Computed values

Q: What does MACE-MPA-0 (machine-learned potential) give for a neutral Hf vacancy in HfTiO4 (C2/m) (36-atom cell, from the pure elements)?
A: The formation energy is 12.92 eV.

Q: What does SevenNet-0 (machine-learned potential) give for F_i (q = 0) in ordered Cd0.5Hg0.5S (#160) (28-atom cell, from the pure elements)?
A: The formation energy is -1.81 eV.

Q: What does rev-vdW-DF2 give for a neutral Pt vacancy (site 1 of 3) in TiPt3Si4 (Pm) (32-atom cell, from the pure elements) (remark: doubtful: it includes the strain energy of another functional's geometry)?
A: The formation energy is 1.79 eV.

Q: What does PBEsol give for Vac_Rb (q = 0) in NaCl-type BrRb (32-atom cell, Br-rich)?
A: The formation energy is 1.13 eV.

Task: estimate the MACE-MPA-0 (machine-learned potential) result for O_i (q = 0) in AlMg14Zn (#38) (32-atom cell, from the pure elements).
Answer: formation energy -4.40 eV

Task: estimate the MACE-MPA-0 (machine-learned potential) result for Mo_Al (q = 0) (next to 10 Al and 2 Mo) in Al5Mo (#167) (48-atom cell, Mo-rich).
Answer: formation energy 0.03 eV

Q: What does PBEsol give for a neutral H interstitial in half-Heusler TiCoSb (F-43m) (24-atom cell, from the pure elements)?
A: The formation energy is 1.06 eV.

Q: What does vdW-DF2 give for Vac_Si (q = 0) (site 3 of 6) in ordered TiTa0.5Nb0.5Si4 (#8) (24-atom cell, from the pure elements) (remark: doubtful: it includes the strain energy of another functional's geometry)?
A: The formation energy is -0.87 eV.

Task: estimate the r2SCAN result for Vac_W (q = 0) in Li2O6SnW (#146) (40-atom cell, from the pure elements) (remark: doubtful: it includes the strain energy of another functional's geometry).
Answer: formation energy 17.79 eV

Q: What does PBEsol give for Vac_Li (q = 0) (6-fold site) in CrLi2O4 (#63) (28-atom cell, from the pure elements)?
A: The formation energy is 5.60 eV.

Q: What does rSCAN give for a neutral P interstitial in Ga2PAs (R3m) (32-atom cell, from the pure elements) (remark: doubtful: it includes the strain energy of another functional's geometry)?
A: The formation energy is 4.33 eV.

Task: estimate the r2SCAN result for Vac_Si (q = 0) (next to 3 Co and 1 Ni) in Co3NiSi8 (#65) (24-atom cell, from the pure elements) (remark: doubtful: it includes the strain energy of another functional's geometry).
Answer: formation energy 2.56 eV